ordered TiI0.5Br1.5 (No. 31); HSE06; calculated minimum direct band gap: 2.64 eV; calculated band gap in the presence of spin-orbit coupling: 2.54 eV
AgCuBa2P2 (No. 187); HSE06; calculated minimum direct band gap: 1.03 eV; calculated band gap in the presence of spin-orbit coupling: 0.34 eV; calculated min. direct gap (incl. SOC): 1.03 eV